DFT results

| Compound | Space group | Case | Functional | Remark | Result |
|---|---|---|---|---|---|
| Au₂Ag₃ | I4/mmm | at 3 GPa | r²SCAN | - | volume 17.1 Å3/atom |
| ordered Cs₀.₂Rb₀.₂Li₀.₆I | Cm | - | PET-MAD-S 1.6 (machine-learned potential) | - | shear modulus (VRH average) 5.93 GPa; Hill-averaged Young's modulus 15.34 GPa; maximum zone-centre phonon frequency ω_max of the modelled cell 305.2 1/cm; alloy formation enthalpy from the C2/m parent compounds Cs₂Li₃I₅ and Rb₂Li₃I₅ 1.230 meV/atom; isotropic Poisson ratio (VRH) 0.293; longitudinal wave velocity of the polycrystalline aggregate 2.291 km/s |
| HfNb2N | P4/nmm | - | LDA | - | volume 14.4 Å3/atom |
| HfTi₂Fe₃Al₆ | Imm2 | - | PBEsol | - | shear modulus (VRH average) 60.38 GPa; Hill-averaged Young's modulus 160.3 GPa; isotropic Poisson ratio (VRH) 0.328; longitudinal wave velocity of the polycrystalline aggregate 6.201 km/s; vt (polycrystal) 3.140 km/s |
| ordered In₀.₂₅Al₀.₇₅N | Amm2 | +3% biaxial strain in the (001) plane | PBEsol | - | volume 11.9 Å3/atom |
| TaNb₃Pt | Cm | - | PBEsol | - | E_form -0.27 eV/atom |
| CdPb₂I₆ | C2/m | on the lattice of MgPb2I6 | PBEsol+SOC | - | theoretical band-gap energy 1.73 eV |
| ordered PbGe₀.₂₅Sn₀.₇₅ | Cmm2 | +2.4% uniaxial strain along [001] | PET-MAD-S 1.6 (machine-learned potential) | without LO-TO splitting | highest phonon wavenumber at q = 0 (without LO–TO splitting) 198 1/cm |